Calculated properties

| Crystal | Case | Functional | Remark | Result |
|---|---|---|---|---|
| reaction Ni(CH2CHCH2)(Cp)* → Ni(CH2CHCH)(Cp)* + H* on Ni/Si-terminated NiSi(111) precovered with 2.6 N(CH3)2 per nm² | 1.16 nm² cell | harmonic transition-state theory on rev-vdW-DF2 | this method missed its lab check on clean surfaces' barriers; the layer rearranges into a higher form than its reference, and a lower one may exist; the barrier may be too low, as DFT didn't follow the whole path; may be too fast, as any rise to the separated fragments isn't counted | log10(kf/s⁻¹) at 200 °C 1.7; log10(kf/s⁻¹) at 300 °C 3.7; log10(kf/s⁻¹) at 400 °C 5.1 |
| *CH2CH2NCH2 → *C2H4 + *CH2N on the Al-terminated (10-11) facet of Ni2Al3 | - | harmonic transition-state theory on rev-vdW-DF2 | this method missed its lab check on barriers | log10(kf/s⁻¹) at 200 °C 4.2; log10(kf/s⁻¹) at 300 °C 6.0; log10(kf/s⁻¹) at 400 °C 7.2; log10 of the reverse rate constant in s⁻¹ at 300 °C, per site at unit coverages -2.3 |
| the reaction MoO2Cl2* → MoOCl2* + O* on Mo(110) precovered with 3.6 C2H5 per nm² | 1.12 nm² cell | harmonic transition-state theory on r2SCAN+rVV10//rev-vdW-DF2 | the same calculation in rev-vdW-DF2 missed its lab check on clean surfaces' barriers; the layer rearranges into a higher form than its reference, and a lower one may exist; it may split as it lands; may be too fast, as any rise to the separated fragments isn't counted | log10(kf/s⁻¹) at 200 °C 11.6; log10(kf/s⁻¹) at 300 °C 11.8; log10(kf/s⁻¹) at 400 °C 11.9 |
| surface reaction HCOOH_ads → HCO_ads + OH_ads on Ru(0001) with a F precoverage of 11.8 × 10¹⁴ atoms/cm² | 1.02 nm² cell | harmonic transition-state theory on optB88-vdW//rev-vdW-DF2 | the same calculation in rev-vdW-DF2 missed its lab check on clean surfaces' barriers; the barrier may be too high, as the path starts above the reactants' lowest state | log10(kf/s⁻¹) at 200 °C -9.6; log10(kf/s⁻¹) at 300 °C -5.8; log10(kf/s⁻¹) at 400 °C -3.1; log10 of the reverse rate constant in s⁻¹ at 300 °C, per site at unit coverages 9.3; base-10 logarithm of the reaction probability per incident gas molecule at 300 °C, if not blocked by the layer -11.1 |
| reaction N2H4* → 2 NH2* on Ir(211) precovered with 1.6 hfac per nm² | 1.82 nm² cell, hfac: hexafluoroacetylacetonate | harmonic transition-state theory on rev-vdW-DF2 | this method missed its lab check on clean surfaces' barriers | log10(kf/s⁻¹) at 200 °C 11.3; log10(kf/s⁻¹) at 300 °C 11.7; log10(kf/s⁻¹) at 400 °C 11.9; log10 of the reverse rate constant in s⁻¹ at 300 °C, per site at unit coverages -5.6 |
| the reaction MoH2Cp2* → MoHCp2* + H* on Si-terminated tetragonal MoSi2(112) precovered with 4.8 I per nm² | 1.65 nm² cell | harmonic transition-state theory on rev-vdW-DF2 | this method missed its lab check on clean surfaces' barriers; the surface itself rearranges; the layer rearranges into a higher form than its reference, and a lower one may exist; may be too fast, as any rise to the separated fragments isn't counted | log10(kf/s⁻¹) at 200 °C 7.4; log10(kf/s⁻¹) at 300 °C 8.3; log10(kf/s⁻¹) at 400 °C 9.0 |
| the reaction Hf(MeCp)2(NH2)* → Hf(MeCp)2* + NH2* on Hf/N-terminated HfN(100) | - | harmonic transition-state theory on r2SCAN+rVV10//rev-vdW-DF2 | the same calculation in rev-vdW-DF2 missed its lab check on barriers | log10(kf/s⁻¹) at 200 °C 3.2; log10(kf/s⁻¹) at 300 °C 5.1; log10(kf/s⁻¹) at 400 °C 6.4; log10 of the reverse rate constant in s⁻¹ at 300 °C, per site at unit coverages 8.0 |
| decomposition of SiH3N(CH3)2* into SiH2N(CH3)2* and H* over Si-terminated C54 TiSi2(111) with CH3CH(CH3)O preadsorbed at 4.4 × 10¹⁴ cm⁻² | 1.36 nm² cell | harmonic transition-state theory on optB88-vdW//rev-vdW-DF2 | the same calculation in rev-vdW-DF2 missed its lab check on clean surfaces' barriers; the surface itself rearranges; the layer rearranges into a lower form than its reference; an adsorbed state may be short-lived; it may split as it lands; the layer has a lower arrangement that the search missed; counts from the reactant's rearranged layer; the top may be too high, as its layer is in a higher form than the reactant's; the search may have missed a lower arrangement of the layer; may be too fast, as any rise to the separated fragments isn't counted | log10(kf/s⁻¹) at 200 °C -7.2; log10(kf/s⁻¹) at 300 °C -4.1; log10(kf/s⁻¹) at 400 °C -1.9 |
| the reaction Rh(CH2CHCH2)3* → Rh(CH2CHCH2)2(CH2CHCH)* + H* on Rh(111) | - | harmonic transition-state theory on r2SCAN+rVV10//rev-vdW-DF2 | the same calculation in rev-vdW-DF2 missed its lab check on barriers; the barrier may be far too high, as the path may not begin at the reactant's lowest pose; it probably has a faster way to split; the slab's lower magnetic state isn't used | log10(kf/s⁻¹) at 200 °C 1.1; log10(kf/s⁻¹) at 300 °C 3.3; log10(kf/s⁻¹) at 400 °C 4.8 |
| the reaction SiH2Cl2* → SiHCl2* + H* on Si-terminated CoSi2(111) precovered with 0.7 iPr-dad per nm² | 1.49 nm² cell, iPr-dad: 1,4-diisopropyl-1,4-diazabutadiene | harmonic transition-state theory on RPBE//rev-vdW-DF2 | the saddle is mainly another motion than the bond's breaking; the reactant is unbound in this method, so this means little | log10(kf/s⁻¹) at 200 °C 7.4; log10(kf/s⁻¹) at 300 °C 8.2; log10(kf/s⁻¹) at 400 °C 8.7 |
| CH3CC* → CH2CC* + H* on Al/Ru-terminated RuAl(110) | - | harmonic transition-state theory on RPBE//rev-vdW-DF2 | - | log10(kf/s⁻¹) at 200 °C 5.6; log10(kf/s⁻¹) at 300 °C 7.0; log10(kf/s⁻¹) at 400 °C 7.9; log10 of the reverse rate constant in s⁻¹ at 300 °C, per site at unit coverages 7.7 |
| the reaction SiBr2* → SiBr* + Br* on Sc/Si-terminated ScSi(010) (axes c < a < b) | - | harmonic transition-state theory on optB88-vdW//rev-vdW-DF2 | the same calculation in rev-vdW-DF2 missed its lab check on barriers; no saddle was found on the path | log10(kf/s⁻¹) at 200 °C 13.0; log10(kf/s⁻¹) at 300 °C 13.1; log10(kf/s⁻¹) at 400 °C 13.1; log10 of the reactive sticking coefficient at 300 °C 0.0 |
| reaction Cu(iPr-amd)* → Cu* + iPr-amd* on Al-terminated θ-CuAl2(001) precovered with 2.7 CH3CH(CH2)CH3 per nm² | 1.83 nm² cell, iPr-amd: N,N'-diisopropylacetamidinate | harmonic transition-state theory on RPBE//rev-vdW-DF2 | the surface itself rearranges; the layer rearranges into a lower form than its reference; counts from the reactant's rearranged layer; the search may have missed a lower arrangement of the layer; may be too fast, as any rise to the separated fragments isn't counted | log10(kf/s⁻¹) at 200 °C 1.8; log10(kf/s⁻¹) at 300 °C 3.6; log10(kf/s⁻¹) at 400 °C 4.9 |
| AlH(CH3)(a) → Al(CH3)(a) + H(a) on the Al-terminated (100) face of NiAl | - | harmonic transition-state theory on r2SCAN+rVV10//rev-vdW-DF2 | the same calculation in rev-vdW-DF2 missed its lab check on barriers | log10(kf/s⁻¹) at 200 °C 8.7; log10(kf/s⁻¹) at 300 °C 9.5; log10(kf/s⁻¹) at 400 °C 10.1; log10 of the reverse rate constant in s⁻¹ at 300 °C, per site at unit coverages 7.1 |
| elementary step WF6* → WF5* + F* on the Si termination of tetragonal WSi2(112) at 18.5 nm⁻² W precoverage | 1.24 nm² cell | harmonic transition-state theory on RPBE//rev-vdW-DF2 | an adsorbed state may be short-lived; it may split as it lands; the layer is metastable; only an estimate, as no saddle converged; may be too fast, as any rise to the separated fragments isn't counted | log10(kf/s⁻¹) at 200 °C 12.7; log10(kf/s⁻¹) at 300 °C 12.7; log10(kf/s⁻¹) at 400 °C 12.7 |
| PtHF5* → PtF5* + H* on Pt(111) | - | harmonic transition-state theory on rev-vdW-DF2 | this method missed its lab check on barriers; the path may rise further; only an estimate, as no saddle converged; further bonds break past the saddle | log10(kf/s⁻¹) at 200 °C 1.7; log10(kf/s⁻¹) at 300 °C 3.5; log10(kf/s⁻¹) at 400 °C 4.8; log10 of the reverse rate constant in s⁻¹ at 300 °C, per site at unit coverages 1.1 |
| surface reaction SiClOCH3* → SiOCH3* + Cl* over ZrSi2(021), Si-terminated, axes c < a < b | - | harmonic transition-state theory on RPBE//rev-vdW-DF2 | - | log10(kf/s⁻¹) at 200 °C 6.0; log10(kf/s⁻¹) at 300 °C 7.1; log10(kf/s⁻¹) at 400 °C 7.9; log10 of the reverse rate constant in s⁻¹ at 300 °C, per site at unit coverages 1.6 |
| SiCl4* → SiCl3* + Cl* on Si-terminated NbSi2(10-12) with 13.7 Si/nm² preadsorbed | 1.53 nm² cell | harmonic transition-state theory on RPBE//rev-vdW-DF2 | the layer has a lower arrangement that the search missed; may be too fast, as any rise to the separated fragments isn't counted; the reactant is unbound in this method, so this means little | log10(kf/s⁻¹) at 200 °C 6.2; log10(kf/s⁻¹) at 300 °C 7.2; log10(kf/s⁻¹) at 400 °C 7.9 |
| HCHO* → CH2* + O* on Si/Ti-terminated Ti5Si3(0001) | - | harmonic transition-state theory on RPBE//rev-vdW-DF2 | the program warned about an electronic state | log10(kf/s⁻¹) at 200 °C 6.1; log10(kf/s⁻¹) at 300 °C 7.4; log10(kf/s⁻¹) at 400 °C 8.3; log10 of the reactive sticking coefficient at 300 °C 0.0 |
| HBr* → Br* + H* bond scission on Si-terminated Mo3Si (110) pre-covered with 7.4 Br nm⁻² | 1.35 nm² cell | harmonic transition-state theory on rev-vdW-DF2 | this method missed its lab check on clean surfaces' barriers; the layer rearranges into a higher form than its reference, and a lower one may exist | log10(kf/s⁻¹) at 200 °C 2.1; log10(kf/s⁻¹) at 300 °C 3.9; log10(kf/s⁻¹) at 400 °C 5.2; log10 of the reverse rate constant in s⁻¹ at 300 °C, per site at unit coverages 4.2; base-10 logarithm of the reaction probability per incident gas molecule at 300 °C, if not blocked by the layer -8.5 |
| Cl loss from adsorbed SiH2Cl2 to give SiH2Cl* and Cl* on the Co/Si termination of CoSi(100) after preadsorption of 4.3 PF3/nm² | 1.17 nm² cell | harmonic transition-state theory on optB88-vdW//rev-vdW-DF2 | the same calculation in rev-vdW-DF2 missed its lab check on clean surfaces' barriers; the barrier may be too low, as DFT didn't follow the whole path | log10(kf/s⁻¹) at 200 °C 4.0; log10(kf/s⁻¹) at 300 °C 5.5; log10(kf/s⁻¹) at 400 °C 6.6; log10 of the reverse rate constant in s⁻¹ at 300 °C, per site at unit coverages 1.9; base-10 logarithm of the reaction probability per incident gas molecule at 300 °C, if not blocked by the layer -4.2 |
| the reaction HBr* → Br* + H* on Al-terminated Al3Ta(110) precovered with 7.2 Br per nm² | 1.4 nm² cell | harmonic transition-state theory on optB88-vdW//rev-vdW-DF2 | the same calculation in rev-vdW-DF2 missed its lab check on clean surfaces' barriers; the surface itself rearranges; the layer has a lower arrangement that the search missed; may include a further rebuilding of the surface; the saddle is mainly another motion than the bond's breaking | log10(kf/s⁻¹) at 200 °C 8.5; log10(kf/s⁻¹) at 300 °C 9.0; log10(kf/s⁻¹) at 400 °C 9.4 |
| reaction Al(CH3)2Cl* → Al(CH3)2* + Cl* on Al-terminated γ-TiAl(110) precovered with 4.4 N(CH3)2 per nm² | 1.37 nm² cell | harmonic transition-state theory on optB88-vdW//rev-vdW-DF2 | the same calculation in rev-vdW-DF2 missed its lab check on clean surfaces' barriers; the saddle has no imaginary mode on a rigid slab; the layer rearranges into a higher form than its reference, and a lower one may exist; may be too fast, as any rise to the separated fragments isn't counted | log10(kf/s⁻¹) at 200 °C 0.8; log10(kf/s⁻¹) at 300 °C 2.3; log10(kf/s⁻¹) at 400 °C 3.4; base-10 logarithm of the reaction probability per incident gas molecule at 300 °C, if not blocked by the layer -9.2 |
| H loss from adsorbed AlH(CH3)2 to give Al(CH3)2* and H* on the Al/Co termination of CoAl(110) after preadsorption of 6.6 CO/nm² | 0.91 nm² cell | harmonic transition-state theory on r2SCAN+rVV10//rev-vdW-DF2 | the same calculation in rev-vdW-DF2 missed its lab check on clean surfaces' barriers; only an estimate, as no saddle converged; the slab's lower magnetic state isn't used | log10(kf/s⁻¹) at 200 °C 10.2; log10(kf/s⁻¹) at 300 °C 10.6; log10(kf/s⁻¹) at 400 °C 10.9; log10 of the reverse rate constant in s⁻¹ at 300 °C, per site at unit coverages 8.5; base-10 logarithm of the reaction probability per incident gas molecule at 300 °C, if not blocked by the layer 0.0 |
| reaction Al(CH3)2(Cp)* → Al(CH3)(Cp)* + CH3* on Al-terminated D023-ZrAl3(110) | - | harmonic transition-state theory on rev-vdW-DF2 | this method missed its lab check on barriers; the saddle has no imaginary mode on a rigid slab | log10(kf/s⁻¹) at 200 °C 12.4; log10(kf/s⁻¹) at 300 °C 12.4; log10(kf/s⁻¹) at 400 °C 12.4; log10 of the reverse rate constant in s⁻¹ at 300 °C, per site at unit coverages 10.6; log10 of the reactive sticking coefficient at 300 °C 0.0 |